Calculated properties

LaCuGe [P63/mmc] by r2SCAN meta-GGA → volumetric mass density 6.91 g/cm3, E_compound − E_competing phases -58 meV per atom, E_coh per atom 4.65 eV/atom, DOS at E_F 0.19 per eV per atom
ZrTi2N4 [Pnma] by r2SCAN meta-GGA → volumetric mass density 4.66 g/cm3, E_coh per atom 6.48 eV/atom